According to GGA-PBEsol, BiSbTe [Pnma, No. 62] has a heat of formation of -0.1 eV atom⁻¹.

According to r2SCAN+rVV10, Fe3SnS2 [P63/mmc, No. 194] has a heat of formation of 0.0 eV atom⁻¹.